| Formula | Case | Functional | Remark | Result |
|---|---|---|---|---|
| alpha-cristobalite SiO2 (101) surface, single silanol coverage 4.9 /nm² | reaction O-Mn(EtCp)* + H2O + H2O → O-Mn(OH)* + EtCpH + H2O (co-reactant's ligand exchange; following O-H* + Mn(EtCp)2 → O-Mn(EtCp)* + EtCpH; the grafted Mn is bonded to one O and one OH of the surface), lateral cell area of 1.63 nm² | HSE06-D3(BJ)//r²SCAN+rVV10 | r2SCAN+rVV10 missed its lab check on barriers | energy barrier measured from the adsorbed state 1.15 eV; transition state energy with respect to the isolated reactants -0.52 eV; Eb,rev referenced to the adsorbed products 0.98 eV; overall energy barrier including desorption (largest rise from any state to a later one) 1.99 eV |
| amorphous Si3N4 slab bearing 4.3 NH2 and 4.3 NH per square nanometer of surface | etch step (*N)2SiF2 + HF(g) → (*N)SiF3 + *NH (HF breaking the Si-N back bond; once the site has reacted with 1 HF), site: Si, initial bonds: F 1.59 Å, F 1.60 Å, N 1.72 Å, N 1.73 Å, bond broken: 1.72 Å, cell area: 1.16 nm² | rev-vdW-DF2//r²SCAN+rVV10 | r2SCAN+rVV10 missed its lab check on barriers; its edge-sharing tetrahedra may be unusually reactive; one patch of a glass that a learned potential made; one site of one small amorphous model; the surface is metastable, as it has a lower form | activation energy Ea with respect to the adsorbed reactant state 1.32 eV; barrier height relative to the separated reactants 0.56 eV; energy barrier for the reverse reaction 1.47 eV |
| vitreous Si2N2O | reaction Si-O + H2S → Si-SH + H-O of one molecule with one Si-O bond, for one representative 1.64 Å Si–O bond, attacked Si coordinated by 1 O and 3 N, leaving O by 2 Si, Si–O–Si angle 114° | r²SCAN on r²SCAN+rVV10 geometries | barely checked against measurements; a learned potential made the glass; other bonds change too; probably about 0.2 eV too low, to judge by coupled cluster on molecules; the highest of 2 saddles; includes the molecule's move from another atom, where it may react more easily; the attacked bond doesn't fully break | activation barrier ΔE‡ referenced to the molecule's most stable precursor state at the bond 2.07 eV |
| Si(111):H | reaction Ga(CH3)3(g) + H* → Ga(CH3)2* + CH4(g) (exchange with a surface group; the two bonds swap partners) at a surface Si atom, lateral cell area of 1.15 nm² | rev-vdW-DF2//r²SCAN+rVV10 | not checked against measurements | energy barrier measured from the adsorbed state 1.11 eV; transition state energy with respect to the isolated reactants 0.74 eV; Eb,rev referenced to the adsorbed products 1.77 eV; overall energy barrier including desorption (largest rise from any state to a later one) 1.11 eV |
| (100)-oriented Si0.5Ge0.5 with a 2×1 surface whose dimer atoms each carry one H | etch step (*Ge)(*Si)(*SiH)GeH + H2O(g) → (*Ge)(*Si)GeH(OH) + *SiH2 (H2O breaking the Ge-Si dimer bond), at the reacting Ge, whose initial neighbours H, Si, Si and Ge sit at 1.54, 2.40, 2.46 and 2.44 Å, with cleavage of the 2.46 Å bond, lateral cell area 1.22 nm² | rev-vdW-DF2//r²SCAN+rVV10 | r2SCAN+rVV10 missed its lab check on barriers; one random arrangement of the alloy | activation energy Ea with respect to the adsorbed reactant state 1.36 eV; barrier height relative to the separated reactants 1.14 eV; energy barrier for the reverse reaction 1.19 eV; effective barrier (largest energy rise from an earlier to a later state along the pathway) 1.36 eV |
| clean Ge(001)-2×1 | reaction PH2C(CH3)3(g) → PHC(CH3)3* + H* (dissociative adsorption) at the two atoms of one dimer (bare Ge and bare Ge), 2.56 nm² cell | HSE06-D3(BJ)//r²SCAN+rVV10 | r2SCAN+rVV10 missed its lab check on barriers | energy barrier measured from the adsorbed state 1.01 eV; transition state energy with respect to the isolated reactants -0.68 eV; activation energy for the back reaction 1.15 eV |
| vitreous Y2Si2O7 | reaction Si-O + HF → Si-F + H-O of one molecule with one Si-O bond, for cleavage of an individual 1.57 Å Si–O bond chosen for a low-lying transition state, target Si bearing 4 O, departing O shared by 1 Si and 2 Y at 125° and 140° to that bond | PBE0-D3(BJ) on r²SCAN+rVV10 geometries | barely checked against measurements; a learned potential made the glass; other bonds change too; probably about 0.2 eV too low, to judge by coupled cluster on molecules; the search is unsure in glasses with a metal; the highest of 2 saddles; includes the molecule's move from another atom, where it may react more easily; the attacked bond doesn't fully break | activation barrier ΔE‡ referenced to the molecule's most stable precursor state at the bond 0.22 eV |
| clean GaN(0001) with N adatoms, strained by −1.5% in its plane | reaction 2 N (adatoms) → N2(g) (desorption of a group V dimer) at two adatoms in neighbouring hollows (bare N and bare N), not counting the cost of moving one adatom there from the 2×2 pattern, 1.02 nm² cell | r²SCAN+rVV10 | not checked against measurements; a spin crossing wasn't calculated; a structure isn't fully relaxed; its electronic state is in doubt; the forward barrier counts from a state in which a bond has already changed; the path was followed in a higher electronic state | Ea from an intermediate 2.84 eV |
| clean InN(10-10) | reaction Al(CH3)3(g) → Al(CH3)2* + CH3* (dissociative adsorption; Al(CH3)2 goes to the N atom and CH3 to the In atom) at two top atoms that face each other across a trough (bare In and bare N), 1.61 nm² cell | HSE06-D3(BJ)//r²SCAN+rVV10 | r2SCAN+rVV10 missed its lab check on barriers | energy barrier measured from the adsorbed state -0.01 eV; transition state energy with respect to the isolated reactants -2.67 eV; activation energy for the back reaction 0.01 eV; overall reaction barrier, maximum energy rise from any state to a subsequent state 0.00 eV |
| fluorinated alpha-phase Al2O3(1-102) carrying 8.2 on-top F and 8.2 bridging F per nm² | etch step *AlF + *O + HF(g) + H2O(g) → *AlF-F + *O-H + H2O(g), where F is shared with Al (HF splitting its H-F bond over AlF and O, with H2O as the proton's relay), at a site with one Al that starts bonded to O at 1.83, O at 1.85, O at 1.88, O at 1.94, O at 2.00 and F at 1.93 Å, 1.22 nm² cell | r²SCAN+rVV10 | not checked against measurements; a barrierless path may exist; a better way to the gas may need less; a higher saddle may lie on the way; no saddle was found; other bonds change too; the surface is metastable, as it has a lower form | activation energy Ea referenced to the path's starting point 3.56 eV |
| bare rutile SnO2(110) | ligand transfer O* + NbF5 → O-NbF4* + F*, which hands F to a top Sn atom (originally bonded to 5 O), 1.29 nm² cell | ωB97M-V//r²SCAN+rVV10 | not checked against measurements; sensitive to the slab's thickness; the ligand ends on another atom; the saddle may be that of another motion | energy barrier from the adsorbed state 0.26 eV; TS energy relative to separated reactants -2.37 eV; energy barrier for the back reaction 0.75 eV; overall activation energy, taken as the largest climb from any state to a later one 0.26 eV |
| bare (10-10) surface of wurtzite ZnO | reaction TiCl3* → TiCl2* + Cl* (further dissociation; following TiCl4 → TiCl3* + Cl*; the grafted Ti is bonded to two O of the surface), lateral cell area of 1.34 nm² | r²SCAN+rVV10 | not checked against measurements | activation energy Ea 0.34 eV; activation energy for the back reaction 0.98 eV |
| otherwise H-covered Ge(110) | reaction I* + H* → HI(g) (recombinative desorption) at two bonded surface atoms (Ge-I and Sn-H), 1.36 nm² cell | HSE06-D3(BJ)//r²SCAN+rVV10 with a CCSD(T) cluster correction | r2SCAN+rVV10 missed its lab check on barriers | activation energy Ea 1.75 eV; Eb,rev referenced to the adsorbed products 0.18 eV; overall energy barrier including desorption (largest rise from any state to a later one) 2.01 eV |